First-principles data

Crystal, Space group, Case, Method, Calculated lowest direct bandgap [eV], Hole effective mass m_h* harmonically averaged over directions [m₀]
C16H4F10N4, P-1, at 1 GPa, HSE06+D3(BJ), 3.360, 3.997